DFT results

Crystal  Symmetry  Case  Theory  Remark  Result
zinc-blende GaP  F-43m  O on P's site next to interstitial H, charge 0, C3v symmetry  HSE06 at r2SCAN's lattice  the cell may be too small  d(H–Ga) at the defect (64-atom host supercell, 1 k-point) 1.533 Å; d(O–H) at the defect (64-atom host supercell, 1 k-point) 1.955 Å
the reaction Ti(CH3)Cl3* → TiCl3* + CH3* on Al-terminated γ-TiAl(110) precovered with 8.8 Cl per nm²  -  1.37 nm² cell  harmonic transition-state theory on rev-vdW-DF2  this method missed its lab check on clean surfaces' barriers; the layer has a lower arrangement that the search missed; the surface itself rearranges; counts from the reactant's rearranged layer; the top may be too high, as its layer is in a higher form than the reactant's; the search may have missed a lower arrangement of the layer; may include a further rebuilding of the surface; the layer is metastable; no saddle, and the path may rise further; may be too fast, as any rise to the separated fragments isn't counted  log10 of the probability of reaction per impinging gas molecule at 300 °C, provided the layer does not block it -19.1